Compound; Symmetry; Method; Formation energy from the elements [eV/atom]
ScCaO2Cl; C2/m, no. 12; r2SCAN; -3.39